Computed values

| Formula | Space group | System | Theory | Remark | Result |
|---|---|---|---|---|---|
| tetragonal Mo4VTi7Zr4 | I4mm | near configuration | r²SCAN | - | density of electronic states g(E) within roughly 0.4 eV on either side of the Fermi level 1.376 states/eV per atom; pairwise interaction energy ΔE_int (positive = repulsive) 0.105 eV |
| trigonal Zn8RuMg3 | P3m1 | neutral vacant Zn site (site 1 of 4), 36-site supercell | vdW-DF-cx | - | density of electronic states g(E) within roughly 0.4 eV on either side of the Fermi level 0.282 states/eV per atom |
| monoclinic MoZrTi2Te8 | P2/m | - | r²SCAN | not the ground state | density of electronic states g(E) within roughly 0.4 eV on either side of the Fermi level 0.375 states/eV per atom; spin polarisation in the vicinity of the Fermi level 22.68 %; maximum local spin moment 1.899 Bohr magnetons |
| hexagonal Ni3Ru5 | P-6m2 | Ag incorporated on the Ru sublattice (site 2 of 3), 5% Ag-doped | HSE06 | - | density of electronic states g(E) within roughly 0.4 eV on either side of the Fermi level 0.751 states/eV per atom |
| hexagonal SnCu3 | P6_3/mmc | - | MGGAC | - | density of electronic states g(E) within roughly 0.4 eV on either side of the Fermi level 0.277 states/eV per atom |
| triclinic BiAg2SrF8 | P-1 | neutral Ag interstitial, 36-site supercell | r²SCAN+SOC | doubtful: the average over energy may be far from the value at the Fermi level itself, and can even change the other way | density of electronic states g(E) within roughly 0.4 eV on either side of the Fermi level 0.527 states/eV per atom |
| tetragonal CoFeBaP2 | I-4m2 | neutral vacant Ba site, 25-site supercell | TM | - | density of electronic states g(E) within roughly 0.4 eV on either side of the Fermi level 0.425 states/eV per atom |
| theta-CuAl2 | I4/mcm | - | MS-PBEl | - | density of electronic states g(E) within roughly 0.4 eV on either side of the Fermi level 0.333 states/eV per atom |